Relaxed structures from a DFT study of Ir on Ga's site in Ga7AlAs8 (F-43m)

They can include metastable forms and reference structures, such as a clean host or a free molecule. Learned potentials proposed many of the starting structures, and made any amorphous part.

A periodic cell (Al4As32Ga27Ir, charge +1, atomic moments summing to 0.7 μB), relaxed in r2SCAN:
64
Lattice="0 11.3396 0 -11.3396 0 0 0 0 11.3396" pbc="T T T"
As -7.078 1.424 1.403
As -9.94 4.231 1.426
As -4.263 4.253 1.406
As -7.084 7.089 1.4
As -1.406 7.092 1.401
As -9.918 9.909 1.408
As -4.245 9.926 1.403
As -1.39 1.442 1.481
Ga -8.504 0.009 2.789
Ir -11.328 2.834 2.825
Ga -5.668 2.832 2.829
Ga -8.493 5.679 2.827
Ga -2.827 5.672 2.786
Ga -5.662 8.504 2.807
Ga -0.001 8.504 2.829
Ga -2.845 11.326 2.851
As -9.994 1.429 4.229
As -4.261 1.413 4.249
As -1.389 4.18 4.215
As -7.081 4.257 4.236
As -9.914 7.09 4.239
As -4.247 7.073 4.248
As -7.092 9.927 4.244
As -1.421 9.909 4.245
Ga -8.503 2.866 5.649
Ga -2.845 2.811 5.674
Ga -11.301 5.668 5.656
Al -5.67 5.665 5.665
Ga -8.499 8.506 5.666
Ga -2.838 8.5 5.66
Ga -5.67 11.334 5.665
Al -0.036 11.316 5.683
As -7.092 1.414 7.072
As -1.421 1.414 7.09
As -9.916 4.252 7.089
As -4.246 4.256 7.075
As -7.081 7.087 7.076
As -1.417 7.08 7.071
As -9.917 9.925 7.076
As -4.254 9.917 7.08
Ga -5.661 2.85 8.498
Ga -0.001 2.833 8.494
Ga -8.494 5.683 8.499
Ga -2.833 5.669 8.494
Ga -11.315 8.505 8.498
Ga -5.669 8.505 8.495
Ga -8.5 11.336 8.495
Ga -2.838 11.338 8.498
As -9.916 1.423 9.909
As -4.246 1.407 9.927
As -7.082 4.26 9.91
As -1.409 4.255 9.909
As -9.919 7.082 9.918
As -4.248 7.088 9.91
As -7.083 9.923 9.91
As -1.418 9.93 9.921
Ga -11.301 0.006 11.335
Ga -8.491 2.833 11.321
Ga -2.829 2.867 11.33
Ga -5.669 5.679 11.321
Al -0.003 5.672 11.325
Ga -8.495 8.502 11.316
Ga -2.834 8.506 11.329
Al -5.671 11.332 11.334

A periodic cell (Al8As64Ga55Ir, charge +2), relaxed in r2SCAN:
128
Lattice="-11.3396 0 11.3396 0 11.3396 11.3396 -11.3396 11.3396 0" pbc="T T T"
As -9.984 9.978 1.348
As -1.388 1.378 1.388
As -4.251 4.253 1.425
As -7.097 7.101 1.425
As -4.247 1.428 4.247
As -9.913 7.102 4.238
As -7.095 9.913 4.242
As -7.085 4.255 4.256
As -1.424 4.253 4.25
As -4.252 7.087 4.252
As -12.75 9.926 4.274
As -9.916 12.76 4.264
Al -5.67 5.673 5.669
Ga -8.508 8.511 5.678
Al -11.335 11.35 5.684
Ga -14.168 14.172 5.683
As -7.088 1.426 7.088
As -9.916 4.252 7.088
As -4.256 4.256 7.084
As -12.749 7.09 7.094
As -7.086 7.085 7.086
As -1.424 7.099 7.096
As -15.583 9.927 7.092
As -9.922 9.926 7.085
As -4.243 9.914 7.095
As -12.754 12.758 7.092
As -7.088 12.751 7.089
As -9.925 15.586 7.088
Ga -8.511 5.679 8.51
Ga -11.334 8.514 8.507
Ga -5.679 8.512 8.508
Ga -14.164 11.342 8.511
Ga -8.508 11.338 8.508
Ga -16.996 14.17 8.51
Ga -11.339 14.172 8.511
Ga -14.168 16.998 8.508
As -12.75 4.267 9.928
As -7.087 4.253 9.915
As -15.581 7.092 9.926
As -9.919 7.094 9.92
As -4.239 7.1 9.912
As -18.401 9.925 9.926
As -12.751 9.924 9.924
As -7.086 9.926 9.923
As -15.582 12.759 9.921
As -9.92 12.757 9.921
As -4.264 12.76 9.917
As -12.751 15.592 9.924
As -7.087 15.586 9.925
As -9.914 18.407 9.915
As -9.944 1.376 9.951
As -1.354 9.972 9.984
Ir -11.341 0.039 11.336
Al -11.338 5.694 11.337
Ga -14.167 8.515 11.341
Ga -8.507 8.514 11.336
Al -16.99 11.35 11.339
Ga -11.337 11.343 11.337
Al -5.685 11.35 11.335
Ga -14.164 14.171 11.336
Ga -8.51 14.172 11.34
Al -11.337 17 11.337
Ga -19.827 14.188 11.387
Ga -17.004 17.015 11.357
Ga -14.18 19.835 11.391
As -9.929 4.269 12.75
As -12.756 7.093 12.757
As -7.093 7.091 12.751
As -15.591 9.926 12.753
As -9.923 9.925 12.752
As -4.276 9.927 12.75
As -18.411 12.757 12.76
As -12.753 12.755 12.754
As -7.092 12.759 12.755
As -15.587 15.585 12.751
As -9.924 15.593 12.751
As -12.759 18.406 12.76
Ga -14.167 5.682 14.168
Ga -16.998 8.512 14.168
Ga -11.34 8.514 14.167
Ga -14.166 11.337 14.167
Ga -8.51 11.343 14.166
Ga -19.837 11.376 14.179
Ga -22.635 14.187 14.189
Ga -16.998 14.184 14.189
Ga -11.335 14.172 14.165
Ga -5.682 14.172 14.169
Ga -19.835 17.014 14.181
Ga -14.185 16.996 14.188
Ga -8.508 16.999 14.169
Ga -17.017 19.834 14.181
Ga -11.387 19.838 14.178
Ga -14.19 22.623 14.191
As -9.926 7.093 15.582
As -12.753 9.925 15.591
As -7.092 9.927 15.585
As -15.585 12.75 15.587
As -9.92 12.759 15.583
As -18.42 15.6 15.593
As -12.75 15.585 15.588
As -15.588 18.432 15.589
Ga -14.168 8.512 16.999
Ga -17.008 11.346 17.007
Al -11.34 11.35 16.99
Ga -19.826 14.187 17.015
Ga -14.186 14.184 17.001
Ga -8.511 14.171 16.998
Ga -22.66 17.015 17.011
Al -17.006 17.019 17.006
Ga -11.353 17.016 17.003
Ga -19.835 19.834 16.997
Ga -14.178 19.833 17.019
Ga -17.007 22.655 17.007
As -9.927 9.927 18.403
As -12.758 12.757 18.415
As -15.593 15.601 18.419
As -18.424 18.431 18.424
Ga -14.18 11.375 19.838
Ga -17.013 14.187 19.826
Ga -11.38 14.186 19.83
Ga -19.826 16.996 19.827
Ga -14.179 17.014 19.835
Ga -22.626 19.833 19.835
Ga -16.995 19.832 19.835
Ga -19.822 22.62 19.824
Ga -14.189 14.188 22.636
Ga -19.834 19.835 22.626
Ga -17.011 17.015 22.662

A periodic cell (Al8As64Ga55Ir, charge -1, atomic moments summing to 0.7 μB), relaxed in r2SCAN:
128
Lattice="-11.3396 0 11.3396 0 11.3396 11.3396 -11.3396 11.3396 0" pbc="T T T"
Ga -5.661 5.664 0.008
Ga -8.522 8.526 0.042
As -1.283 1.359 1.29
As -4.233 4.234 1.407
As -7.081 7.081 1.421
As -9.878 9.961 1.504
Ga -5.656 2.832 2.829
Ga -8.495 5.663 2.839
Ga -2.833 5.66 2.831
Ga -11.302 8.501 2.846
Ga -5.668 8.501 2.84
Ga -8.463 11.327 2.884
As -4.22 1.401 4.221
As -1.409 4.238 4.239
As -4.245 7.078 4.245
As -7.072 4.244 4.252
As -9.911 7.068 4.267
As -12.737 9.921 4.251
As -7.056 9.914 4.281
As -9.91 12.763 4.253
Ga -5.667 0.003 5.667
Ga -8.499 2.838 5.671
Ga -2.832 2.833 5.661
Ga -11.33 5.665 5.677
Al -5.667 5.674 5.665
Ga -0.004 5.667 5.665
Ga -14.17 8.515 5.663
Ga -8.496 8.501 5.671
Ga -2.84 8.502 5.667
Ga -5.666 11.334 5.672
Al -11.33 11.35 5.662
Ga -8.505 14.179 5.673
As -7.112 1.406 7.111
As -9.918 4.247 7.088
As -4.257 4.246 7.076
As -12.758 7.09 7.082
As -7.085 7.081 7.088
As -1.421 7.084 7.084
As -15.596 9.925 7.09
As -9.921 9.925 7.079
As -4.274 9.914 7.062
As -12.754 12.756 7.085
As -7.082 12.761 7.086
As -9.921 15.601 7.092
Ga -11.338 2.83 8.514
Ga -5.674 2.837 8.503
Ga -14.182 5.678 8.503
Ga -8.499 5.664 8.501
Ga -2.84 5.665 8.498
Ga -17.031 8.521 8.517
Ga -11.333 8.505 8.498
Ga -5.667 8.501 8.498
Ga -0.037 8.534 8.52
Ga -14.175 11.345 8.506
Ga -8.498 11.335 8.501
Ga -2.862 11.325 8.462
Ga -11.342 14.18 8.506
Ga -8.52 17.03 8.523
As -7.097 4.239 9.926
As -12.759 4.27 9.91
As -15.603 7.095 9.922
As -9.917 7.087 9.919
As -4.248 7.087 9.92
As -18.446 9.934 9.942
As -12.756 9.92 9.922
As -7.074 9.926 9.923
As -1.432 10.023 9.892
As -15.596 12.758 9.925
As -9.919 12.757 9.92
As -4.24 12.762 9.907
As -12.753 15.6 9.927
As -7.089 15.601 9.923
As -9.933 18.46 9.933
As -10.079 1.381 10.023
Ga -14.128 2.807 11.331
Ga -8.551 2.807 11.327
Al -11.34 5.674 11.335
Ga -5.672 5.669 11.331
Ga -14.182 8.508 11.345
Ga -8.497 8.507 11.333
Ga -2.805 8.539 11.297
Ga -11.339 11.343 11.339
Al -17.025 11.355 11.347
Al -5.653 11.354 11.327
Ga -14.175 14.179 11.338
Ga -8.504 14.18 11.343
Al -11.341 17.032 11.34
Ir -11.298 22.528 11.368
As -4.242 9.926 12.736
As -12.748 18.458 12.749
As -9.917 4.269 12.755
As -12.758 7.088 12.755
As -7.079 7.093 12.757
As -15.604 9.929 12.753
As -9.921 9.921 12.756
As -18.444 12.762 12.762
As -12.758 12.758 12.759
As -7.081 12.756 12.751
As -15.592 15.599 12.757
As -9.926 15.602 12.751
Ga -11.329 2.811 14.14
Ga -14.103 22.667 14.11
Ga -8.501 5.674 14.175
Ga -11.345 8.507 14.179
Ga -5.654 8.517 14.167
Ga -14.182 11.338 14.178
Ga -8.503 11.346 14.172
Ga -17.019 14.176 14.168
Ga -11.336 14.182 14.174
Ga -14.161 17.027 14.159
As -9.92 7.092 15.597
As -12.757 9.928 15.597
As -7.086 9.925 15.592
As -15.599 12.763 15.592
As -9.922 12.76 15.592
As -18.422 15.602 15.599
As -12.757 15.602 15.588
As -15.586 18.432 15.588
Ga -8.513 8.518 17.023
Al -11.349 11.357 17.014
Ga -14.175 14.181 17.006
Al -17.011 17.024 17.01
As -9.942 9.932 18.43
As -12.768 12.769 18.423
As -15.599 15.603 18.42
As -18.434 18.434 18.433
Ga -17.006 14.178 19.849
Ga -8.577 11.346 19.904

A periodic cell (Al8As64Ga55Ir, charge +1, atomic moments summing to 0.7 μB), relaxed in r2SCAN:
128
Lattice="-11.3396 0 11.3396 0 11.3396 11.3396 -11.3396 11.3396 0" pbc="T T T"
As -1.363 1.359 1.35
As -4.238 4.24 1.41
As -7.088 7.094 1.422
As -9.917 10.005 1.427
Ga -11.344 8.515 2.843
As -4.239 1.425 4.241
As -1.413 4.24 4.239
As -9.91 7.091 4.25
As -4.24 7.083 4.243
As -7.077 4.254 4.257
As -12.747 9.923 4.269
As -7.067 9.911 4.268
As -9.91 12.754 4.262
Al -5.665 5.681 5.663
Ga -8.5 8.507 5.678
Al -11.335 11.348 5.679
Ga -14.168 14.178 5.677
As -7.093 1.423 7.093
As -9.924 4.242 7.094
As -4.258 4.259 7.08
As -12.752 7.09 7.089
As -7.086 7.078 7.091
As -1.42 7.1 7.094
As -15.588 9.925 7.09
As -9.922 9.924 7.082
As -4.26 9.915 7.075
As -12.756 12.759 7.089
As -7.088 12.755 7.087
As -9.926 15.597 7.094
Ga -8.508 5.669 8.506
Ga -11.333 8.509 8.504
Ga -5.674 8.511 8.502
Ga -14.169 11.343 8.507
Ga -8.505 11.336 8.505
Ga -16.999 14.176 8.506
Ga -11.341 14.174 8.509
Ga -14.169 17.004 8.503
As -7.095 4.241 9.922
As -12.755 4.263 9.919
As -15.587 7.092 9.923
As -9.919 7.088 9.919
As -4.24 7.1 9.914
As -18.412 9.926 9.93
As -12.753 9.924 9.921
As -7.083 9.925 9.922
As -1.412 10.028 9.918
As -15.587 12.76 9.92
As -9.92 12.757 9.92
As -4.263 12.759 9.908
As -12.751 15.598 9.925
As -7.094 15.597 9.925
As -9.927 18.446 9.931
As -9.986 1.363 9.961
Al -11.339 5.68 11.335
Ga -19.84 8.519 11.331
Ga -14.17 8.511 11.341
Ga -8.505 8.51 11.334
Ga -11.337 11.342 11.338
Al -16.999 11.35 11.341
Al -5.678 11.35 11.333
Ga -14.167 14.174 11.335
Ga -8.509 14.175 11.341
Al -11.338 17.013 11.339
Ir -11.33 22.638 11.337
Ga -19.853 14.158 11.373
Ga -17.007 17.013 11.351
Ga -14.168 19.866 11.362
As -9.926 4.264 12.754
As -12.755 7.088 12.754
As -7.09 7.09 12.754
As -15.593 9.927 12.751
As -9.921 9.923 12.754
As -4.272 9.928 12.751
As -18.416 12.753 12.767
As -12.754 12.757 12.755
As -7.088 12.759 12.755
As -15.582 15.595 12.751
As -9.924 15.599 12.752
As -12.744 18.442 12.752
Ga -14.165 5.668 14.163
Ga -16.998 8.509 14.172
Ga -11.341 8.509 14.17
Ga -14.171 11.337 14.17
Ga -8.506 11.343 14.169
Ga -19.801 11.354 14.217
Ga -22.644 14.156 14.167
Ga -17.003 14.187 14.178
Ga -11.334 14.176 14.168
Ga -5.672 14.177 14.166
Ga -19.834 17.007 14.179
Ga -14.172 17.019 14.171
Ga -8.501 17.003 14.172
Ga -17.01 19.834 14.179
Ga -14.168 22.635 14.171
As -9.922 7.088 15.583
As -12.752 9.926 15.592
As -7.087 9.924 15.585
As -15.591 12.756 15.585
As -9.918 12.76 15.587
As -18.422 15.593 15.599
As -12.751 15.599 15.581
As -15.588 18.428 15.591
Ga -14.171 8.512 17
Ga -17.005 11.344 17.009
Al -11.343 11.352 16.997
Ga -19.839 14.184 17.018
Ga -14.183 14.19 16.993
Ga -8.506 14.178 17.001
Ga -22.668 17.012 17.007
Al -17.01 17.017 17.007
Ga -11.344 17.011 17.008
Ga -19.834 19.833 17
Ga -14.177 19.838 17.014
Ga -17.006 22.662 17.006
As -9.924 9.924 18.398
As -12.771 12.763 18.405
As -15.599 15.597 18.419
As -18.428 18.426 18.429
Ga -11.316 8.527 19.842
Ga -14.209 11.366 19.802
Ga -17.018 14.186 19.836
Ga -11.372 14.165 19.84
Ga -19.847 17.018 19.847
Ga -14.18 17.011 19.835
Ga -17.007 19.839 19.839
Ga -19.846 22.635 19.842
Ga -14.167 14.16 22.643
Ga -17.006 17.011 22.669

A periodic cell (Al8As64Ga55Ir), relaxed in r2SCAN with forces of up to 0.11 eV/Å left:
128
Lattice="-11.3396 0 11.3396 0 11.3396 11.3396 -11.3396 11.3396 0" pbc="T T T"
Ga -5.66 5.663 0.002
As -1.31 1.297 1.308
As -4.234 4.216 1.407
As -7.083 7.09 1.426
As -9.843 10.043 1.519
Ga -2.825 5.645 2.823
Ga -8.5 5.667 2.839
Ga -11.315 8.546 2.846
Ga -11.32 14.111 2.808
As -4.236 1.41 4.238
As -1.409 4.219 4.234
As -4.246 7.052 4.248
As -7.086 4.24 4.253
As -9.911 7.087 4.261
As -12.75 9.93 4.27
As -7.038 9.891 4.302
As -9.898 12.759 4.279
Ga -11.337 5.662 5.679
Al -5.672 5.653 5.671
Ga -0.003 5.666 5.661
Ga -14.17 8.504 5.674
Ga -8.499 8.494 5.693
Al -11.328 11.345 5.68
Ga -14.168 14.165 5.672
As -4.298 9.888 7.044
As -7.101 1.41 7.105
As -9.93 4.221 7.104
As -4.252 4.244 7.086
As -12.756 7.082 7.094
As -7.093 7.056 7.096
As -1.427 7.093 7.085
As -15.587 9.924 7.094
As -9.921 9.922 7.096
As -12.747 12.758 7.095
As -7.091 12.769 7.087
As -9.924 15.62 7.106
Ga -8.513 5.644 8.516
Ga -2.839 5.67 8.503
Ga -17.008 8.506 8.51
Ga -11.334 8.497 8.511
Ga -5.692 8.494 8.504
Ga -14.169 11.345 8.511
Ga -8.506 11.345 8.506
Ga -17.008 14.167 8.51
Ga -11.343 14.19 8.512
As -1.498 10.074 9.84
As -12.759 4.231 9.919
As -7.107 4.216 9.933
As -15.588 7.084 9.924
As -9.928 7.069 9.928
As -4.253 7.094 9.916
As -18.415 9.93 9.932
As -12.754 9.919 9.924
As -7.097 9.922 9.922
As -15.586 12.76 9.932
As -9.926 12.765 9.923
As -4.282 12.761 9.898
As -12.75 15.616 9.931
As -7.106 15.62 9.921
As -9.94 18.495 9.94
As -10.034 1.309 10.017
Al -11.34 5.642 11.338
Ga -5.678 5.664 11.336
Ga -14.169 8.498 11.345
Ga -8.511 8.497 11.334
Ga -2.831 8.561 11.311
Ga -11.341 11.343 11.339
Al -5.683 11.348 11.328
Ga -2.808 14.11 11.318
Ga -14.167 14.189 11.336
Ga -8.513 14.19 11.34
Al -11.339 17.05 11.339
Ir -11.323 22.477 11.344
Ga -19.845 8.554 11.371
Al -17 11.345 11.35
Ga -19.874 14.11 11.36
As -12.75 7.069 12.749
As -4.268 9.932 12.747
As -7.097 12.761 12.746
As -9.93 15.615 12.748
As -12.739 18.493 12.739
As -9.923 4.23 12.758
As -7.093 7.082 12.754
As -15.585 9.921 12.758
As -9.925 9.92 12.753
As -18.403 12.757 12.781
As -12.756 12.765 12.754
As -15.573 15.62 12.755
Ga -16.987 8.493 14.18
Ga -11.345 8.498 14.167
Ga -5.675 8.507 14.167
Ga -14.173 11.344 14.172
Ga -8.511 11.346 14.167
Ga -16.993 14.202 14.171
Ga -11.338 14.19 14.166
Ga -5.671 14.163 14.169
Ga -19.848 16.997 14.17
Ga -14.156 17.063 14.156
Ga -14.15 22.652 14.15
Ga -19.743 11.353 14.278
As -9.925 7.083 15.585
As -12.757 9.922 15.583
As -7.093 9.925 15.586
As -15.592 12.769 15.586
As -9.93 12.762 15.583
As -18.422 15.603 15.596
As -12.757 15.619 15.573
As -15.594 18.442 15.59
Ga -14.179 8.495 16.987
Ga -8.511 8.506 17.004
Al -11.35 11.348 16.996
Ga -17.006 11.352 17.011
Ga -19.846 14.203 17.027
Ga -14.177 14.201 16.988
Ga -8.509 14.165 17.01
Al -17.01 17.024 17.007
Ga -17.009 22.669 17.01
As -9.932 9.931 18.41
As -12.782 12.762 18.394
As -15.599 15.603 18.419
As -18.427 18.441 18.424
Ga -14.277 11.361 19.74
Ga -11.369 8.56 19.845
Ga -17.028 14.201 19.842
Ga -14.173 16.997 19.847
Ga -11.361 14.117 19.863
Ga -19.863 17.064 19.861
Ga -19.871 22.654 19.868

A periodic cell (Al8As64Ga55Ir, charge +2), relaxed in r2SCAN with forces of up to 0.13 eV/Å left:
128
Lattice="-11.3396 0 11.3396 0 11.3396 11.3396 -11.3396 11.3396 0" pbc="T T T"
As -1.368 1.376 1.368
As -4.252 4.254 1.429
As -7.09 7.093 1.424
As -9.957 9.966 1.382
As -4.249 1.431 4.249
As -9.91 7.091 4.248
As -7.086 9.912 4.25
As -7.085 4.26 4.253
As -1.429 4.254 4.252
As -4.255 7.09 4.255
As -12.756 9.927 4.263
As -9.924 12.759 4.267
Al -5.668 5.673 5.669
Ga -8.509 8.512 5.68
Al -11.338 11.341 5.682
Ga -14.169 14.172 5.683
As -7.09 1.429 7.091
As -9.906 4.252 7.087
As -4.252 4.26 7.086
As -12.753 7.092 7.088
As -7.082 7.089 7.082
As -1.425 7.093 7.091
As -15.587 9.926 7.087
As -9.923 9.927 7.091
As -4.25 9.912 7.086
As -12.752 12.756 7.089
As -7.088 12.759 7.089
As -9.921 15.591 7.087
Ga -8.506 5.684 8.508
Ga -11.337 8.511 8.508
Ga -5.68 8.511 8.51
Ga -14.169 11.342 8.507
Ga -8.507 11.342 8.507
Ga -16.994 14.171 8.508
Ga -11.337 14.173 8.507
Ga -14.166 17 8.511
As -12.754 4.269 9.922
As -7.086 4.251 9.909
As -15.586 7.091 9.921
As -9.923 7.092 9.924
As -4.247 7.092 9.912
As -18.409 9.925 9.917
As -12.754 9.926 9.922
As -7.09 9.927 9.923
As -15.586 12.756 9.924
As -9.922 12.759 9.922
As -4.267 12.759 9.924
As -12.752 15.589 9.924
As -7.088 15.592 9.921
As -9.92 18.413 9.92
As -9.969 1.379 9.968
As -1.38 9.968 9.958
Al -11.338 5.684 11.339
Ga -14.168 8.51 11.339
Ga -8.506 8.51 11.338
Al -16.993 11.341 11.338
Ga -11.337 11.342 11.338
Al -5.682 11.341 11.338
Ga -14.169 14.173 11.338
Ga -8.506 14.173 11.338
Al -11.338 16.997 11.338
Ir -11.336 22.667 11.34
Ga -19.825 14.192 11.381
Ga -17.008 17.011 11.354
Ga -14.188 19.83 11.383
As -9.921 4.268 12.755
As -12.753 7.093 12.753
As -7.088 7.091 12.754
As -15.584 9.927 12.753
As -9.921 9.926 12.755
As -4.263 9.927 12.757
As -18.406 12.761 12.753
As -12.754 12.758 12.754
As -7.089 12.756 12.753
As -15.588 15.592 12.754
As -9.924 15.589 12.752
As -12.755 18.413 12.755
Ga -14.169 5.685 14.169
Ga -16.996 8.512 14.165
Ga -11.338 8.51 14.169
Ga -14.168 11.342 14.169
Ga -8.506 11.342 14.17
Ga -19.821 11.389 14.192
Ga -22.637 14.193 14.19
Ga -17 14.187 14.185
Ga -11.337 14.172 14.169
Ga -5.683 14.172 14.17
Ga -19.832 17.016 14.183
Ga -14.184 17.004 14.185
Ga -8.51 17 14.166
Ga -17.014 19.835 14.183
Ga -11.384 19.828 14.19
Ga -14.187 22.641 14.187
As -9.92 7.091 15.587
As -12.753 9.927 15.586
As -7.087 9.926 15.589
As -15.586 12.759 15.588
As -9.924 12.756 15.587
As -18.422 15.596 15.593
As -12.754 15.591 15.588
As -15.593 18.426 15.593
Ga -14.166 8.512 16.997
Al -11.338 11.341 16.995
Ga -17.008 11.359 17.008
Ga -19.831 14.186 17.013
Ga -14.183 14.187 17.002
Ga -8.507 14.171 16.994
Ga -22.66 17.013 17.008
Al -17.006 17.01 17.007
Ga -11.353 17.011 17.008
Ga -19.83 19.834 17.001
Ga -14.182 19.835 17.014
Ga -17.008 22.665 17.009
As -9.917 9.925 18.411
As -12.753 12.759 18.409
As -15.592 15.596 18.423
As -18.421 18.424 18.421
Ga -14.193 11.388 19.823
Ga -17.013 14.186 19.832
Ga -11.379 14.194 19.825
Ga -19.83 17.003 19.83
Ga -14.181 17.015 19.832
Ga -22.631 19.831 19.827
Ga -16.999 19.833 19.83
Ga -19.83 22.639 19.831
Ga -14.19 14.193 22.637
Ga -19.826 19.832 22.63
Ga -17.008 17.013 22.66

A periodic cell (Al8As64Ga55Ir, charge -2, atomic moments summing to 1.4 μB), relaxed in r2SCAN:
128
Lattice="-11.3396 0 11.3396 0 11.3396 11.3396 -11.3396 11.3396 0" pbc="T T T"
Ga -2.801 2.79 0.034
Ga -5.662 5.661 0.016
Ga -8.509 8.532 0.044
As -1.336 1.318 1.308
As -4.245 4.242 1.414
As -7.076 7.076 1.42
As -9.859 9.946 1.483
Ga -2.793 0.036 2.792
Ga -5.663 2.839 2.839
Ga -0.04 2.775 2.783
Ga -8.498 5.674 2.843
Ga -2.838 5.658 2.837
Ga -11.297 8.534 2.833
Ga -5.667 8.495 2.841
Ga -8.468 11.32 2.874
As -4.246 1.41 4.245
As -1.41 4.236 4.238
As -12.755 9.931 4.244
As -9.921 12.758 4.246
As -7.085 4.249 4.254
As -9.923 7.077 4.266
As -4.249 7.076 4.253
As -7.059 9.907 4.284
Ga -5.67 0.011 5.669
Ga -8.501 2.84 5.677
Ga -2.84 2.839 5.662
Ga -11.326 5.661 5.679
Al -5.668 5.666 5.671
Ga -0.016 5.663 5.662
Ga -14.165 8.515 5.66
Ga -8.5 8.494 5.676
Ga -2.839 8.496 5.668
Al -11.338 11.344 5.657
Ga -5.668 11.333 5.672
Ga -8.517 14.175 5.665
As -7.095 1.41 7.093
As -9.927 4.243 7.095
As -4.252 4.251 7.089
As -12.761 7.081 7.085
As -7.086 7.076 7.091
As -1.413 7.088 7.085
As -15.596 9.92 7.087
As -9.926 9.924 7.083
As -4.278 9.908 7.064
As -12.756 12.76 7.083
As -7.088 12.764 7.085
As -9.922 15.606 7.093
Ga -8.55 0.038 8.546
Ga -11.304 2.788 8.538
Ga -5.68 2.84 8.5
Ga -14.164 5.654 8.516
Ga -8.503 5.659 8.502
Ga -2.84 5.68 8.5
Ga -17.024 8.515 8.518
Ga -11.337 8.498 8.5
Ga -5.672 8.496 8.502
Ga -0.05 8.557 8.53
Ga -14.18 11.347 8.501
Ga -8.503 11.338 8.5
Ga -2.865 11.319 8.473
Ga -11.345 14.184 8.504
Ga -5.669 14.177 8.514
Ga -8.525 17.043 8.523
As -12.756 4.228 9.923
As -7.103 4.238 9.93
As -15.597 7.081 9.92
As -9.928 7.077 9.924
As -4.256 7.088 9.928
As -18.441 9.932 9.926
As -12.761 9.92 9.919
As -7.085 9.926 9.924
As -1.44 10.019 9.906
As -15.599 12.761 9.925
As -9.923 12.761 9.922
As -4.249 12.76 9.915
As -12.755 15.608 9.926
As -7.094 15.607 9.921
As -9.936 18.471 9.933
As -10.032 1.32 10.006
Ga -8.557 2.776 11.3
Al -11.344 5.645 11.336
Ga -5.678 5.664 11.325
Ga -14.18 8.498 11.343
Ga -8.504 8.5 11.333
Ga -2.812 8.556 11.293
Al -17.024 11.343 11.341
Ga -11.342 11.34 11.338
Al -5.656 11.345 11.334
Ga -14.177 14.184 11.335
Ga -8.504 14.184 11.344
Al -11.34 17.042 11.339
Ir -11.302 22.505 11.378
As -9.931 4.227 12.75
As -12.745 18.471 12.745
As -12.756 7.077 12.752
As -7.088 7.083 12.757
As -15.598 9.924 12.754
As -9.922 9.922 12.757
As -4.244 9.932 12.752
As -18.437 12.756 12.758
As -12.759 12.761 12.757
As -7.082 12.759 12.753
As -15.589 15.605 12.759
As -9.927 15.608 12.753
Ga -8.522 5.653 14.159
Ga -11.347 8.5 14.174
Ga -5.661 8.517 14.161
Ga -14.18 11.337 14.176
Ga -8.503 11.348 14.175
Ga -17.018 14.174 14.163
Ga -11.336 14.185 14.175
Ga -14.157 17.043 14.155
As -9.924 7.083 15.592
As -12.757 9.924 15.594
As -7.088 9.923 15.592
As -15.596 12.763 15.592
As -9.926 12.76 15.596
As -18.429 15.597 15.591
As -12.76 15.606 15.586
As -15.595 18.432 15.591
Ga -8.52 8.517 17.018
Al -11.345 11.344 17.021
Ga -14.166 14.176 17.01
Al -17.012 17.013 17.008
As -9.93 9.932 18.438
As -12.763 12.759 18.429
As -15.595 15.596 18.424
As -18.43 18.433 18.425
